Sn on Al's site in wurtzite AlN (space group P63mc) (charge 0, spin 1/2, about Cs symmetry, nucleus: Al with 4 N at 1.88 to 1.89 Å, 3.06 Å from the atom with the most spin, mean of 2 alike) was studied in PBEsol on HSE06 geometries (remark: this charge is never the stable one; the isotropic part lacks core polarization), where its isotropic ²⁷Al HFCC equals -6.03 MHz and its ²⁷Al dipolar hyperfine coupling b (A_∥ = a_iso + 2b) equals 0.26 MHz. Within PBEsol on r²SCAN geometries, vacancy-assisted platinum migration in niobium(III) nitride (NbN) (space group P-6m2) (N-site substitutional–vacancy pair, vacancy also on the N site) (remark: not checked against measurements; activation energies built on it missed their lab check) is found to have a migration barrier within the (001) plane of 3.41 eV, an upper limit on the migration energy for diffusion in all three dimensions of 4.15 eV and a highest transition-state energy among the impurity hops, referenced to the ground-state impurity–vacancy complex of 1.29 eV. the reaction Ru(acac)2(CO)2* → Ru(acac)(CO)2* + acac* on Ru(10-15) precovered with 1.2 acac per nm² (1.69 nm² cell, acac: acetylacetonate) was studied in RPBE//rev-vdW-DF2 (remark: the clean surface was searched harder than the layer; DFT didn't follow the whole path; it binds differently on the clean surface; the clean surface's value is doubtful; the top lies below the separated reactants or products), where its E_TS(covered) − E_TS(clean), both relative to the gas phase equals 1.14 eV. Within r²SCAN+rVV10, monoclinic Hf0.25Zr0.75O2, space group P21/c, doped with gallium (6.25% of cation sites) and containing 1.56% compensating oxygen vacancies (cell and ions relaxed to zero stress, single Zr23Hf7Ga2O63 SQS cell) is found to have a Ga effective coordination number of 5.1, a mean interatomic distance from Ga to its bonded neighbors of 1.985 Å, a Zr effective coordination number of 6.5, a mean interatomic distance from Zr to its bonded neighbors of 2.132 Å, a Hf effective coordination number of 6.7 and a mean interatomic distance from Hf to its bonded neighbors of 2.128 Å. An O atom (bonded to 2 In and 1 Ga; 2.73 Å from the defect) at an O vacancy (charge +2; the missing O was bonded to 2 In and 1 Ga; nearest metals Ga at 2.3 Å, In at 2.5 Å, In at 2.5 Å, Ga at 2.6 Å and In at 2.9 Å) in amorphous In-Ga oxide (In:Ga = 3:1) was studied in r2SCAN (remark: such values missed their lab check; a learned potential made the glass), where its ¹⁷O NMR quadrupolar coupling parameter C_Q equals 5.37 MHz and its quadrupolar asymmetry parameter η_Q equals 0.14. Within r2SCAN, Zr on Ni's site in amorphous Ni55W45 (mean over sites) (remark: not checked against measurements; a learned potential made the glass; only 1 site gave a value; sites were chosen for an easy hop of the host's atom) is found to have a binding energy with an adjacent nickel vacancy, positive when binding is favorable of -0.69 eV. Within r2SCAN, a Zn atom (bonded to 4 O; 3.30 Å from the defect) at an O vacancy holding one H (charge +1; as H on metal; the missing O was bonded to 2 Ga and 1 Zn; nearest metals Ga at 2.1 Å, Zn at 2.3 Å, Ga at 2.4 Å, Ga at 3.0 Å and Zn at 3.2 Å) in amorphous Ga-Zn mixed oxide with a molar Ga-to-Zn ratio of 1:2 (remark: not checked against measurements; a learned potential made the glass; includes a lasting rearrangement of the glass; without the cell's charged background, about 0.2 eV higher per unit of positive charge; with the core hole its sign may differ) is found to have an initial-state ΔBE(Zn 1s) vs. the Zn mean in the defect-free film of 0.08 eV and a Zn 1s BE shift (initial state only, same atom, defective minus pristine) of 0.24 eV. A Zn atom (bonded to 3 O and 2 H; to 4 O without the defect; 1.66 Å from the defect) at an O vacancy holding two H (charge 0; as two H on metals; the missing O was bonded to 2 In and 1 Zn; nearest metals Zn at 2.0 Å, In at 2.1 Å, Zn at 2.9 Å, In at 3.1 Å and Zn at 3.4 Å) in amorphous indium gallium zinc oxide with an atomic ratio of In:Ga:Zn = 2:1:2 was studied in HSE06 on r²SCAN geometries (remark: such values missed their lab check; a learned potential made the glass; includes a lasting rearrangement of the glass), where its nuclear quadrupole coupling constant C_Q of ⁶⁷Zn equals 15.5 MHz. Within r2SCAN, S migration by the interstitial mechanism in Ni2Si (space group Pnma) (at the highest saddle for diffusion in three dimensions, S next to 5 Ni and 2 Si, host Ni displaced off the lattice sites) is found to have a closest S-Ni contact of 2.01 Å, a closest S-Si contact of 2.12 Å, an off-center displacement of S from the vacancy at the nearest ideal Ni site of 1.32 Å and a jump length of S of 2.23 Å. The band of the rock of CH3 bonded to N (the highest in wavenumber of 3 such; one mode per cell) at the reacting site before the step NMe2* + H* → HNMe2 (earlier: HNMe2 dissociates at a bond to H) on bare Rh(111) (1.0 nm² cell) was studied in r²SCAN+rVV10 (remark: such values missed their lab check in r2SCAN+rVV10), where its band position (harmonic approximation) equals 1201 cm⁻¹ and its harmonic frequency of the deuterated isotopologue (D replacing H) equals 1048 cm⁻¹. Within HSE06, interstitial H near the interface of pseudomorphic Si on Si0.75Ge0.25(001) (6.8 Å into the Si from interface 1, bonded to 2 Si at charge +1, bonded to 1 Si at charge -1, Fermi level at the VBM of Si0.75Ge0.25, against H2 molecules) (remark: one site in one model; its depth differs with its charge; not checked against measurements) is found to have a formation energy of the +1 charge state of 1.04 eV. the gas-phase dissociative electron attachment e⁻ + Co(CO)2(NO)(NMe3) → Co(CO)2(NMe3)⁻ + NO was studied in ωB97M-V//ωB97X-D3(BJ) (remark: not checked against measurements; the double hybrid and the other functionals disagree; spin-contaminated), where its thermochemical threshold E_th(0 K) equals 1.66 eV. the Al(CH3)F adsorbate on the RhAl(110) slab with mixed Al–Rh termination and a pre-existing adlayer of 6.9 Al(CH3) units per nm² (A = 1.01 nm²) was studied in rev-vdW-DF2 (remark: the layer rearranges into a higher form than its reference, and a lower one may exist; an adsorbed state may be short-lived), where its d(Al_ads–Rh_surf), shortest equals 2.51 Å, its shortest Al(adsorbate)–Al(surface) bond length equals 2.77 Å, its d(F_ads–Al_surf), shortest equals 1.98 Å, its internal Al-C bond length of the adsorbate equals 1.98 Å, its internal C-H bond length of the adsorbate equals 1.10 Å and its internal Al-F bond length of the adsorbate equals 1.84 Å. Within r²SCAN+rVV10, ZrO2 (polar orthorhombic, No. 29) doped with Sr and Nb on 6.25% and 12.5% of the cation sites respectively (no applied stress, one quasirandom Zr26Nb4Sr2O64 supercell, single-domain homogeneous reversal by way of the T phase (P4_2/nmc)) (remark: the tetragonal structure is distorted) is found to have a volume per cation at the transition state of 34.42 Å^3 and a theoretical electronic band gap (at the transition state) of 3.4 eV. the reaction AlH3(N(CH3)3)* → AlH3* + N(CH3)3* on Al-terminated Al3Ta(110) precovered with 15.1 F per nm² (A = 1.4 nm²) was studied in harmonic transition-state theory on rev-vdW-DF2 (remark: this method missed its lab check on clean surfaces' barriers; the surface itself rearranges; the layer rearranges into a lower form than its reference; an adsorbed state may be short-lived; the layer has a lower arrangement that the search missed; counts from the reactant's rearranged layer; the top may be too high, as its layer is in a higher form than the reactant's; the search may have missed a lower arrangement of the layer; may include a further rebuilding of the surface; only an estimate, as no saddle converged; may be too fast, as any rise to the separated fragments isn't counted), where its log10 of the forward rate coefficient in s⁻¹ at 200 °C equals 7.6, its log10 of the forward rate coefficient in s⁻¹ at 300 °C equals 8.8 and its log10 of the forward rate coefficient in s⁻¹ at 400 °C equals 9.6. Within DD-PBE0 on HSE06 geometries, aluminum-site vanadium in α-aluminum(III) oxide (charge 0, spin 1, about C3 symmetry, nucleus: Al with 6 O at 1.84 to 1.98 Å, 3.24 Å from the atom with the most spin, mean of 3 alike) (remark: the isotropic part lacks core polarization) is found to have an isotropic ²⁷Al HFCC of 4.63 MHz and a ²⁷Al dipolar hyperfine coupling b (A_∥ = a_iso + 2b) of 0.74 MHz. Ru at the coherent interface of Rh(111) with Ru(0001) (A = 0.75 nm² per solute, coincidence lattice of 1:1 surface meshes, azimuthal rotation 0°, Ru strained by -0.6% and -0.6%) was studied in r2SCAN (remark: this method missed its lab check; an idealized interface, with no sites tried inside the Ru; the host has moments that may be an artifact; the conductor would break within itself first), where its Δ(2γ_int) per solute atom in the Rice-Wang model, solute on the Ru fracture surface (negative = embrittling) equals 1.33 eV and its work of separation with solute minus that without, per area (solute on the Ru side of the fracture) equals 0.28 J/m². An ordered monolayer of the amine C4H11N (R-NH2 → RNH2*, R = butyl) on bare Al(111) (3.63 molecules per nm², 1 per cell) was studied in BEEF-vdW on rev-vdW-DF2 geometries (remark: not checked against measurements; a thicker slab binds a little more weakly), where its monolayer formation energy per molecule from the uncoated substrate and the vapor (negative values favorable) equals -0.70 eV. An H atom (neighbours Ga at 1.58 Å (which has 4 O), Zn at 1.89 Å (3 O); nearest O at 2.76 and 2.77 Å; H at 2.05 Å) at an O vacancy holding two H (charge 0; as two H on metals; the missing O was bonded to 1 In, 1 Ga and 1 Zn; nearest metals Zn at 1.8 Å, Ga at 2.1 Å, In at 2.6 Å, Ga at 3.1 Å and Ga at 3.2 Å) in amorphous indium gallium zinc oxide with an atomic ratio of In:Ga:Zn = 1:2:1 was studied in HSE06 on r²SCAN geometries (remark: such values missed their lab check, which had only other elements; a learned potential made the glass), where its C_Q (e²qQ/h) of ²H equals 0.082 MHz and its quadrupolar asymmetry parameter η_Q equals 0.18. Within RPBE, titanium monoaluminide (TiAl) (space group P4/mmm) (L1_0 phase strained along the normal of (110) with the in-plane dimensions held fixed) is found to have a true stress σ at a tensile strain of 1.2% of 2.16 GPa, a true stress σ at a tensile strain of 3% of 5.07 GPa, a true stress σ at a tensile strain of 6% of 9.02 GPa and a true stress σ at a tensile strain of 9% of 12.1 GPa. An Al atom (bonded to 1 H at 1.75 Å and 4 N at 1.93 to 2.00 Å; bonded to the added H; 3.2 Å into the Al0.25Ga0.75N from the interface at the metal face (0001) of Al0.25Ga0.75N) at interstitial H (charge -1; 2.6 Å into the Al0.25Ga0.75N from the interface at the metal face (0001) of Al0.25Ga0.75N) in a stack of Si3N4 on the polar faces of Al0.25Ga0.75N was studied in HSE06 (remark: one small model of the interface), where its IAO partial charge on Al in the ground state equals 1.03 e. A silicon interstitial defect in gallium monoarsenide (GaAs) (lowest-energy structure on the migration pathway) was studied in PBEsol (remark: a rival form or path lies close; the same calculation in r2SCAN missed its lab check), where its lowest eigenvalue of the elastic dipole tensor in charge state 0 (positive for lattice expansion) equals 5.9 eV, its P_2 (q = 0), elastic dipole tensor eigenvalue with P_1 ≤ P_2 ≤ P_3 (positive for expansion) equals 8.3 eV and its highest principal component of the elastic dipole tensor, P_max (charge state 0, positive for expansion of the host) equals 17.9 eV. Within r²SCAN+rVV10, a single zirconium adatom on a bare GaN(10-10) surface (remark: this method missed its lab check on barriers; the adatom is metastable, as it's lower once it enters or rearranges the surface; assumes that the spin changes freely along the path) is found to have a hopping diffusion barrier E_hop along the lowest-barrier direction of 1.291 eV and an E_a for hopping along the second-fastest diffusion direction of 3.511 eV. A C atom (bonded to O and Co, and to Cu of the surface; one of 4 alike) of intact adsorbed Co2(CO)8 on bare Cu(111) (coverage 1.14 per nm²) was studied in r²SCAN on r²SCAN+rVV10 geometries (remark: at best metastable, as a reacted form is lower), where its C Bader charge (ground state) equals 0.83 e, its q_Bader(C) with the core hole (hole charge included) equals 0.13 e and its gain in QTAIM electron population of the adsorbate due to the core hole (exaggerates the charge transfer) equals 1.06. Within ωB97X-D3(BJ), gaseous Hf(CF3)(NMe2)3 (name: tris(dimethylamido)(trifluoromethyl)hafnium) is found to have a r(Hf-C) (center to ligand) of 2.340 Å, a r(Hf-N) (center to ligand) of 2.019 Å, a bond angle ∠(C–Hf–N) of 106 degrees and a bond angle ∠(N–Hf–N) of 113 degrees. Within DD-PBE0 on HSE06 geometries, a complex of silicon-site magnesium and silicon-site hafnium in beta-trisilicon tetranitride (charge -1, spin 1/2, about Cs symmetry, nucleus: Si with 4 N at 1.64 to 1.77 Å, 3.43 Å from the atom with the most spin, mean of 2 alike) (remark: the isotropic part lacks core polarization) is found to have a ²⁹Si Fermi contact term of 3.58 MHz and an axial component b of the ²⁹Si hyperfine tensor (A∥ = a + 2b) of -0.49 MHz. Phosphorus replacing carbon at the silicon-core 30° Shockley partial basal dislocation in carborundum (SiC) (space group P6_3mc) (4H polytype, Burgers vector 1/3⟨1-100⟩, line along ⟨11-20⟩, glide plane (0001), core structure: glide set, with its core atoms paired along the line, one defect per 12.3 Å of line) was studied in r2SCAN, where its nearest-neighbour distance of P in the bulk, charge state +1 equals 2.15 Å and its Löwdin charge of P in the bulk, charge state +1 equals -0.11 e. Within RPBE, aluminum cluster (n = 5) on a bare RuO2(110) substrate (unreacted on the surface) (remark: the same calculation in r2SCAN+rVV10 missed its lab check; a larger cell may hold a lower, longer shape; rests on an intact structure that is metastable against reacting with the surface; the slab's magnetism may be an artefact; the flat form isn't level) is found to have an energy difference between heaped or upright and flat-lying structures (former minus latter) of 1.01 eV. A C atom (bonded to 1 C at 1.65 Å and 3 Si at 1.88 to 1.95 Å; 1.2 Å from the defect's centre; 1.3 Å into the 4H-SiC from the interface at the Si face (0001) of 4H-SiC) at a regular C-C bond with added 2 H (charge +2; 0.1 Å into the 4H-SiC from the interface at the Si face (0001) of 4H-SiC) in a stack of SiO2 on the {0001} faces of 4H-SiC (structural model 4) was studied in HSE06 (remark: one small model of the interface; a bond of the stack has broken; the named bond stays whole, and another breaks), where its IAO partial charge on C in the ground state equals -0.79 e. Ce on Al's site in GaAl3P4 (space group P-43m) (an ordered alloy, with the pure elements as reservoirs) was studied in rev-vdW-DF2 with HSE06 band edges (remark: not checked against measurements), where its formation energy for E_F in the middle of the band gap equals 1.49 eV and its defect charge state q (E_F at midgap) equals 0.00 e. O migration by the interstitial mechanism in V2AlC (space group P63/mmc) was studied in r2SCAN (remark: not checked against measurements), where its E_m (3D diffusion, without ZPE) equals 5.62 eV and its ZPE-corrected migration barrier for 3D diffusion equals 5.61 eV. Within r2SCAN, HfOsP (space group P-62m) (remark: not checked against measurements; the lattice has imaginary phonons at 295 K in one or more functionals) is found to have a Fermi surface area (both spin channels included) of 19.2 Å⁻², an average carrier speed at the Fermi level of 3.39 ×10⁵ m/s and a density of states at the Fermi level of 0.687 states/(eV atom).